Simulation summary

DFT-r2SCAN run on MgY2C2 (space group P-6m2), (11-20) facet, 7.5 Å thick (remark: doubtful: it includes the strain energy of another functional's geometry) finished: surface formation energy = 1.28 J m⁻²
DFT-PBEsol run on Hf4CN (space group Cmmm), (100) surface, 3.8 Å film (remark: doubtful: it includes the strain energy of another functional's geometry) finished: surface formation energy = 2.69 J m⁻²
vdW-DF-C09 run on rutile hafnium oxide, (001) facet, 9.7 Å thick (remark: doubtful: it includes the strain energy of another functional's geometry) finished: surface formation energy = 2.06 J m⁻²
MACE-MPA-0 (machine-learned potential) run on NiCuIn (space group P3m1), (11-20) facet, 6.3 Å thick finished: surface formation energy = 1.03 J m⁻²
PET-OMat-S (machine-learned potential) run on CdZnSSe (space group P3m1), (11-20) facet, 8.1 Å thick finished: surface formation energy = 0.27 J m⁻²
DFT-PBEsol run on HgTe (space group F-43m), (110) surface, 11.6 Å film finished: surface formation energy = 0.19 J m⁻²
DFT-PBE run on CuTiSn (space group P63mc), (10-10) facet, 7.7 Å thick finished: surface formation energy = 1.32 J m⁻²
DFT-PBEsol run on TiSi (space group Cmmm), (010) surface, 4.1 Å film finished: surface formation energy = 1.26 J m⁻²